First-principles data

HSE06 on r2SCAN geometries predicts that an O atom (bonded to 1 In, 1 Ga and 2 Zn; 3.21 Å from the defect) at interstitial H (charge +1; as a hydroxyl; nearest metals Ga at 2.4 Å, Zn at 2.5 Å, Zn at 2.7 Å, Zn at 2.8 Å and Ga at 3.0 Å) in amorphous InGaZnO4 (a-InGaZnO4) (remark: such values missed their lab check; a learned potential made the glass) has an electric quadrupole coupling constant C_Q of the O-17 nucleus of -3.33 MHz.